Calculated properties

PBEsol gives the band of the O-H stretch of OH bonded to Si (one mode per cell) at the reacting site before the step O-SiMe3* + HfCl4 → O-HfCl3* + SiMe3Cl (earlier: SiMe3(NMe2) binds at O-H and loses NMe2 as HNMe2) on α-cristobalite SiO2(101) with 4.9 single silanols per nm² (1.6 nm² cell) a mean length of the stretching bonds of 0.975 Å.